DFT results

When RaAs2O6 in P-31m (+0.8% uniaxial strain along [1-100]) is calculated with HSE06, the volume is 14.0 A^3/atom. When trigonal Hf3B2N in P-3m1, No. 164 is calculated with PBEsol+D3(BJ)-ATM, the volume is 12.6 A^3/atom. When SrAg4 in I4/mmm (-0.8% biaxial strain in the (100) plane) is calculated with r2SCAN, the volume is 23.2 A^3/atom. We ran PBEsol on tetragonal TaMo8 in I4/mmm, No. 139 and found that its volume is 15.6 A^3/atom.